Calculated properties

formula, space group, case, method, remark, result
BaCuTe2, P4/nmm, -, r2SCAN+SOC, -, calculated band gap E_g 0.00 eV
Cu4O3, I41/amd, "As substituting for O (site 1 of 2), 1 in 12", r2SCAN, -, substitution energy 4.04 eV
(1 0 1)-oriented CuInSn surface, "P42/mmc, #131", 3.6 Å film, vdW-DF-cx, -, DOS near E_F (about ±0.2 eV) 0.493 states/eV per atom
Li2AlBS4, "I-4, #82", "Be substituting for B (Be(B)), 1 in 8", r2SCAN+D3(BJ), "doubtful: the moment doesn't fit the electron count, so bands are partly filled on this k-mesh", cell spin magnetic moment 0.750 μB; largest single-site spin moment (m_max) 0.053 μB